Computed values

the study of a defect (r²SCAN, against HSE06's band edges, with one trapped carrier's self-interaction removed) gives fluorine replacing oxygen in AlTaO4 (aluminum tantalate) in Pbcn a defect formation energy for a midgap Fermi level, minimized over the allowed atomic chemical potentials of -0.81 eV and a ΔH_f of the defect at E_F = E_VBM + E_g/2 on its energetically preferred site, in its most favorable growth limit of -1.02 eV.

the study of a defect (r²SCAN, against HSE06's band edges) predicts that an interstitial sodium atom in copper mercury tin sulfide (Cu2HgSnS4) in I-42m has a defect formation energy for a midgap Fermi level, minimized over the allowed atomic chemical potentials of 1.61 eV and an interstitial E_f at E_F = E_g/2 (elemental chemical potential) of -0.51 eV.

the study of a defect (r²SCAN+rVV10, against HSE06's band edges) gives phosphorus replacing sulfur in cesium yttrium sulfide (CsYS2) in R-3m a defect formation energy for a midgap Fermi level, minimized over the allowed atomic chemical potentials of 1.47 eV, an E_peak of the acceptor emission of 1.17 eV and a classical energy barrier to non-radiative capture at the defect of 0.68 eV.

the study of a defect (r²SCAN, against HSE06's band edges, with one trapped carrier's self-interaction removed) gives scandium replacing tin in SnS2 (tin disulfide) in Fd-3m a defect formation energy for a midgap Fermi level, minimized over the allowed atomic chemical potentials of 1.03 eV.

the study of a defect (r²SCAN+rVV10, against HSE06's band edges) predicts that an interstitial hydrogen atom in ordered Mg0.2Cd0.8Se in I-4 has a defect formation energy for a midgap Fermi level, minimized over the allowed atomic chemical potentials of 1.48 eV.

the study of a defect (r²SCAN, against HSE06's band edges) predicts that Ti on Sn's site in Zn2SnSiN4 in Pmn21 has a defect formation energy for a midgap Fermi level, minimized over the allowed atomic chemical potentials of 0.27 eV.

the study of a defect (r²SCAN+rVV10, against HSE06's band edges) predicts that interstitial Na in Cu2InGaTe2Se2 in C2 has a defect formation energy for a midgap Fermi level, minimized over the allowed atomic chemical potentials of 1.39 eV and an interstitial E_f at E_F = E_g/2 (elemental chemical potential) of -0.40 eV.

the study of a defect (r²SCAN, against HSE06's band edges, with one trapped carrier's self-interaction removed) gives silver replacing cadmium in ordered Cd0.2Zn0.8Se0.8S0.2 in Imm2 a defect formation energy for a midgap Fermi level, minimized over the allowed atomic chemical potentials of 0.22 eV.

the study of a defect (r²SCAN+rVV10, against HSE06's band edges) gives interstitial H in cinnabar (HgS) in P3221 a defect formation energy for a midgap Fermi level, minimized over the allowed atomic chemical potentials of 1.08 eV.

the study of a defect (r²SCAN+rVV10, against HSE06's band edges) gives an interstitial sulfur atom in PdSiSe3 in C2/m a defect formation energy for a midgap Fermi level, minimized over the allowed atomic chemical potentials of 1.96 eV and an interstitial E_f at E_F = E_g/2 (elemental chemical potential) of 1.38 eV.

the study of a defect (r²SCAN+rVV10, against HSE06's band edges) predicts that magnesium replacing silver in silver indium gallium selenide (Ag3InGa2Se6) in I-4 has a defect formation energy for a midgap Fermi level, minimized over the allowed atomic chemical potentials of 0.16 eV.

the study of a defect (r²SCAN, against HSE06's band edges) gives iron replacing indium in CaFe2O4-type strontium indate a defect formation energy for a midgap Fermi level, minimized over the allowed atomic chemical potentials of 0.65 eV.

the study of a defect (r²SCAN, against HSE06's band edges) gives interstitial P in CaGeO3 perovskite in Pnma a defect formation energy for a midgap Fermi level, minimized over the allowed atomic chemical potentials of 4.89 eV and an interstitial E_f at E_F = E_g/2 (elemental chemical potential) of 1.98 eV.

the study of a defect (r²SCAN+rVV10, against HSE06's band edges) predicts that zinc replacing aluminum in AlGeSe in R-3m has a defect formation energy for a midgap Fermi level, minimized over the allowed atomic chemical potentials of -0.22 eV.

the study of a defect (r²SCAN, against HSE06's band edges) predicts that interstitial Al in MgB9N in R-3m has a defect formation energy for a midgap Fermi level, minimized over the allowed atomic chemical potentials of 4.31 eV and an interstitial E_f at E_F = E_g/2 (elemental chemical potential) of 4.28 eV.

the study of a defect (r²SCAN, against HSE06's band edges) predicts that Pd on Ge's site in Ge3N4 in P31c has a defect formation energy for a midgap Fermi level, minimized over the allowed atomic chemical potentials of 6.38 eV.